Simulation summary

An O atom (bonded to 3 Ga; 3.52 Å from the defect) at an O vacancy holding one H (charge +1; as H on metal; the missing O was bonded to 3 Ga; nearest metals Ga at 1.7 Å, Ga at 2.1 Å, Ga at 3.0 Å, Ga at 3.0 Å and Zn at 3.1 Å) in amorphous Ga-Zn-O with Ga:Zn = 2:1 was studied in r²SCAN (remark: not checked against measurements; a learned potential made the glass; without the cell's charged background, about 0.2 eV higher per unit of positive charge; with the core hole its sign may differ), where its ΔEB(O 1s, initial state) with respect to the pristine-film O average equals 0.73 eV and its O 1s binding energy shift in the initial-state approximation, relative to the same atom without the defect equals -0.09 eV.
Within B3LYP-D4/C-PCM, the aqueous cleavage of the Si-O bond of Si-OH at a corner of the cage Si4O6, whose other corners bear H (a cluster model of SiO2) by water (3 further explicit waters, in pure water, associative path) (remark: this method missed its lab check) is found to have a Gibbs free energy increase at 25 °C between the two points that define the ωB97M-V barrier of 37.0 kJ/mol.
C substituting for Si close to the interface between SiO₂ and 4H-SiC(112̄0) (2.0 Å into the amorphous SiO2 from interface 2, at a site bonded to 1 C + 3 O) was studied in TASK (remark: one site in one model; shallow levels aren't counted), where its q(EF = E_VBM), 4H-SiC equals 1 e and its thermodynamically stable charge state with the Fermi level at the 4H-SiC CBM equals -2 e.
P at the Σ19 symmetric tilt GB in fcc Cu with boundary plane (331) and tilt axis [11̄0] (0.9 solute atoms per nm²) was studied in RPBE (remark: the same calculation in r2SCAN missed its lab check), where its ΔE_seg of the lowest-energy segregation site vs. the most stable bulk Cu site (negative = favourable) equals -0.44 eV.